[rev-vdW-DF2] Al(CH3)3Cl adsorbed on Cu(111): shortest bond from adsorbate Cl to surface Cu = 2.43 Å, longest Al-C bond length within the adsorbate = 2.00 Å, Al-Cl bond length within the adsorbate = 2.51 Å